Computed values

Formula; Symmetry; Theory; Result
Rb2OsF6; Fm-3m, no. 225; PBEsol; "elastic tensor component C44 6.03 GPa; maximum local spin moment 1.137 μ_B; Poisson's ratio from the Hill-averaged bulk and shear moduli 0.401; longitudinal wave speed cL in a polycrystal 2.064 km/s; transverse sound velocity vt of the polycrystalline aggregate 0.838 km/s; ΘD (elastic) 108.2 K"
Co7Ni2Cu; P3m1, no. 156; EAM (force field); "elastic tensor component C44 59.31 GPa; Poisson's ratio from the Hill-averaged bulk and shear moduli 0.329"
CdBeZnHgTe4; I-4, no. 82; r2SCAN; "elastic tensor component C44 29.00 GPa; max. Γ phonon freq. (computed cell) 422.2 cm-1; Poisson's ratio from the Hill-averaged bulk and shear moduli 0.300; longitudinal wave speed cL in a polycrystal 3.491 km/s; transverse sound velocity vt of the polycrystalline aggregate 1.867 km/s; ΘD (elastic) 200.2 K"
MgAg2Cu; I4/mmm, no. 139; PET-MAD-S 1.6 (machine-learned potential); "elastic tensor component C44 56.84 GPa; Poisson's ratio from the Hill-averaged bulk and shear moduli 0.325; longitudinal wave speed cL in a polycrystal 4.006 km/s; transverse sound velocity vt of the polycrystalline aggregate 2.038 km/s; ΘD (elastic) 270.2 K"
K2CdGeS4; I-42m, no. 121; PET-OMat-S (machine-learned potential); "elastic tensor component C44 7.27 GPa; max. Γ phonon freq. (computed cell) 359.8 cm-1; Poisson's ratio from the Hill-averaged bulk and shear moduli 0.286; longitudinal wave speed cL in a polycrystal 3.553 km/s; transverse sound velocity vt of the polycrystalline aggregate 1.946 km/s; ΘD (elastic) 218.6 K"
MgBeSnPbP4; I-4; SevenNet-0 (machine-learned potential); "elastic tensor component C44 19.29 GPa; max. Γ phonon freq. (computed cell) 492.2 cm-1; mixing energy relative to MgBeSn2P4 and MgBePb2P4 in the I-4 structure 18.18 meV atom⁻¹; Poisson's ratio from the Hill-averaged bulk and shear moduli 0.384; longitudinal wave speed cL in a polycrystal 4.240 km/s; transverse sound velocity vt of the polycrystalline aggregate 1.839 km/s"
Mo2Ru3Ni; P3m1, no. 156; PET-OMat-S (machine-learned potential); "elastic tensor component C44 106.8 GPa; Poisson's ratio from the Hill-averaged bulk and shear moduli 0.323; longitudinal wave speed cL in a polycrystal 5.912 km/s; transverse sound velocity vt of the polycrystalline aggregate 3.021 km/s; ΘD (elastic) 417.9 K"
RuIr2Co2; R-3m, no. 166; SevenNet-0 (machine-learned potential); "elastic tensor component C44 40.24 GPa; Poisson's ratio from the Hill-averaged bulk and shear moduli 0.396; longitudinal wave speed cL in a polycrystal 4.876 km/s; transverse sound velocity vt of the polycrystalline aggregate 2.025 km/s; ΘD (elastic) 288.2 K"
Hf2CSi; P6_3/mmc, no. 194; PET-OMat-S (machine-learned potential); "elastic tensor component C44 121.4 GPa; Poisson's ratio from the Hill-averaged bulk and shear moduli 0.249; longitudinal wave speed cL in a polycrystal 5.262 km/s; transverse sound velocity vt of the polycrystalline aggregate 3.043 km/s; ΘD (elastic) 402.4 K"
BaAuIn3; I4mm, no. 107; MACE-MPA-0 (machine-learned potential); "elastic tensor component C44 21.47 GPa; Poisson's ratio from the Hill-averaged bulk and shear moduli 0.307; longitudinal wave speed cL in a polycrystal 2.770 km/s; transverse sound velocity vt of the polycrystalline aggregate 1.461 km/s; ΘD (elastic) 158.7 K"
TiW2Mn; P4/nmm, no. 129; MACE-MPA-0 (machine-learned potential); "elastic tensor component C44 74.41 GPa; Poisson's ratio from the Hill-averaged bulk and shear moduli 0.343"
Ir2PtCo3; P4/mmm, no. 123; PET-OMat-S (machine-learned potential); "elastic tensor component C44 160.5 GPa; Poisson's ratio from the Hill-averaged bulk and shear moduli 0.151; longitudinal wave speed cL in a polycrystal 4.399 km/s; transverse sound velocity vt of the polycrystalline aggregate 2.820 km/s; ΘD (elastic) 393.8 K"
Ru2Ir2Co; R3m, no. 160; MACE-MPA-0 (machine-learned potential); "elastic tensor component C44 168.2 GPa; Poisson's ratio from the Hill-averaged bulk and shear moduli 0.247; longitudinal wave speed cL in a polycrystal 6.088 km/s; transverse sound velocity vt of the polycrystalline aggregate 3.527 km/s; ΘD (elastic) 487.4 K"
InSbTe2; R-3m, no. 166; SevenNet-l3i5 (machine-learned potential); "elastic tensor component C44 21.29 GPa; Poisson's ratio from the Hill-averaged bulk and shear moduli 0.287"
PdCu2Sn2; P-6m2, no. 187; PET-OMat-S (machine-learned potential); "elastic tensor component C44 21.89 GPa; Poisson's ratio from the Hill-averaged bulk and shear moduli 0.367; longitudinal wave speed cL in a polycrystal 3.989 km/s; transverse sound velocity vt of the polycrystalline aggregate 1.828 km/s; ΘD (elastic) 231.6 K"
Al4NP3; R3m, no. 160; MACE-MPA-0+D3(BJ) (machine-learned potential); "elastic tensor component C44 37.61 GPa; Poisson's ratio from the Hill-averaged bulk and shear moduli 0.330; Vickers hardness (empirical model) 6.170 GPa; longitudinal wave speed cL in a polycrystal 7.973 km/s; transverse sound velocity vt of the polycrystalline aggregate 4.019 km/s; ΘD (elastic) 515.5 K"
HfV8W3; P3m1, no. 156; PET-OMat-S (machine-learned potential); "elastic tensor component C44 64.46 GPa; Poisson's ratio from the Hill-averaged bulk and shear moduli 0.345; longitudinal wave speed cL in a polycrystal 5.224 km/s; transverse sound velocity vt of the polycrystalline aggregate 2.542 km/s; ΘD (elastic) 346.6 K"
CdHgSSe; P3m1, no. 156; PET-OMAD-S (machine-learned potential); "elastic tensor component C44 12.36 GPa; Poisson's ratio from the Hill-averaged bulk and shear moduli 0.378"
Ba4InGa3Bi4; P3m1, no. 156; PET-MAD-S 1.6 (machine-learned potential); "elastic tensor component C44 23.88 GPa; max. Γ phonon freq. (computed cell) 150.1 cm-1; mixing energy relative to BaGaBi and BaInBi in the P3m1 structure 2.755 meV atom⁻¹; Poisson's ratio from the Hill-averaged bulk and shear moduli 0.295; longitudinal wave speed cL in a polycrystal 2.885 km/s; transverse sound velocity vt of the polycrystalline aggregate 1.556 km/s"
Cs2PbF2Cl2; I4/mmm, no. 139; PET-MAD-S 1.6 (machine-learned potential); "elastic tensor component C44 5.92 GPa; Poisson's ratio from the Hill-averaged bulk and shear moduli 0.291; longitudinal wave speed cL in a polycrystal 2.947 km/s; transverse sound velocity vt of the polycrystalline aggregate 1.601 km/s; ΘD (elastic) 171.8 K"
TiW4; I4/m, no. 87; EAM (force field); "elastic tensor component C44 140.0 GPa; Poisson's ratio from the Hill-averaged bulk and shear moduli 0.277; longitudinal wave speed cL in a polycrystal 5.099 km/s; transverse sound velocity vt of the polycrystalline aggregate 2.834 km/s; ΘD (elastic) 371.5 K"
SrMg2F6; P-31m, no. 162; PBEsol; "elastic tensor component C44 42.93 GPa; max. Γ phonon freq. (computed cell) 463.5 cm-1; Poisson's ratio from the Hill-averaged bulk and shear moduli 0.303; longitudinal wave speed cL in a polycrystal 5.841 km/s; transverse sound velocity vt of the polycrystalline aggregate 3.105 km/s; ΘD (elastic) 432.7 K"
Co4Ni3; P6_3/m, no. 176; MEAM (force field); "elastic tensor component C44 80.87 GPa; Poisson's ratio from the Hill-averaged bulk and shear moduli 0.310; longitudinal wave speed cL in a polycrystal 6.037 km/s; transverse sound velocity vt of the polycrystalline aggregate 3.168 km/s; ΘD (elastic) 474.2 K"
C40 TaGe2; -; PET-OMat-S (machine-learned potential); "elastic tensor component C44 89.53 GPa; Poisson's ratio from the Hill-averaged bulk and shear moduli 0.251; longitudinal wave speed cL in a polycrystal 4.982 km/s; transverse sound velocity vt of the polycrystalline aggregate 2.873 km/s; ΘD (elastic) 373.4 K"